Crystal & Symmetry & Theory & Remark & Longitudinal sound velocity v$_l$ (polycrystalline) [km/s] & Polycrystalline transverse sound velocity [km/s] & Debye temperature from elastic wave velocities [K] \\
\hline
monoclinic Mn$_2$Zn$_5$ & C2/c, monoclinic & DFT (PBEsol) & not the ground state & 4.644 & 2.533 & 356.2 \\